B2 Fe5 Ga1 Sc2 [No. 127] by DFT (r2SCAN) -> net magnetic moment μ 0.77 μ_B/atom
Eu1 Ni1 Si2 [No. 63] by r2SCAN+U -> T$_{CW}$ -58 K
Al2 Pd1 Rh1 [No. 123] by DFT (r2SCAN) -> atomic volume 13.7 Å³ per atom
Br2 C18 F10 N2 S2 [No. 14] by r2SCAN+rVV10 -> per-atom electron population of the occupied C(2p) states 2.3, mean energy of the filled carbon 2p states measured from the valence band edge -6.13 eV, per-atom electron population of the occupied N(2p) states 3.5, mean energy of the filled nitrogen 2p states measured from the valence band edge -4.09 eV, per-atom electron population of the occupied S(3p) states 3.7, mean energy of the filled sulfur 3p states measured from the valence band edge -4.08 eV
Na1 Te2 Tl3 [No. 12] by r2SCAN+rVV10 -> calculated E$_g$^dir (with SOC) 0.97 eV
Ag5 Bi2 F12 [No. 12] by DFT (r2SCAN) -> calculated change in the smallest direct energy gap per unit volumetric strain 1.14 eV, relative change in magnetic moment per unit volumetric strain, (dM/M)/(dV/V) 0.01, bulk modulus under hydrostatic loading 56.1 GPa
Be22 Re1 [No. 227] by DFT (r2SCAN) -> R(450 nm) 47 %, R(550 nm) 54 %, R(633 nm) 55 %, R(650 nm) 56 %
H3 O16 P4 V2 [No. 1] by hybrid DFT (HSE06) -> largest unsigned sphere-projected magnetic moment among vanadium sites 0.79 Bohr magnetons
Au6 Ge2 Sb1 [No. 12] by DFT (r2SCAN) -> ρ × λ (worst axis) 12.5 ×10⁻¹⁶ Ω m²
C$_{12}$H$_{12}$NaO$_{12}$Yb [No. 20] by r2SCAN+rVV10 -> atomic volume 9.9 Å³ per atom
Ba4RuIr2O10 [Cmc21] by r2SCAN shifted to the HSE06 gap -> refractive index along the a axis at 589 nm 2.00, refractive index n along [010] at λ = 589 nm 2.74, refractive index at 589 nm for light polarized along c 2.19
Br1 Cs1 F2 Pb1 [No. 63] by DFT (r2SCAN) -> principal component of the electric field gradient at the bromine site -1.81 ×10²¹ V/m², asymmetry parameter of the electric field gradient at Br 0.59, abs(C$_Q$) for Br 13.5 MHz, position of the highest-frequency peak in the bromine NQR spectrum 7.13 MHz, principal component of the electric field gradient at the fluorine site 5.39 ×10²¹ V/m², asymmetry parameter of the electric field gradient at F 0.78
Br6 Fr2 Mo1 Na1 [No. 225] by r2SCAN+U+rVV10 -> shortest Mo–Br bond length 2.62 Å, shortest Na–Br bond length 2.88 Å, shortest Fr–Br bond length 3.89 Å
Ca6HfO8 [Fm-3m] by r2SCAN+SOC -> CB spin-splitting coefficient α 0.00 eV Å
In2 Ru1 Sc6 [No. 189] by DFT (r2SCAN) -> abs(C$_Q$) for In 337 MHz, position of the highest-frequency peak in the indium NQR spectrum 56.2 MHz
Cu6 Ge1 Mo1 S8 [No. 216] by DFT (r2SCAN) -> principal component of the electric field gradient at the copper site -4.77 ×10²¹ V/m², asymmetry parameter of the electric field gradient at Cu 0.50, abs(C$_Q$) for Cu 25.4 MHz, position of the highest-frequency peak in the copper NQR spectrum 13.2 MHz, principal component of the electric field gradient at the germanium site 0.00 ×10²¹ V/m², principal component of the electric field gradient at the molybdenum site 0.00 ×10²¹ V/m²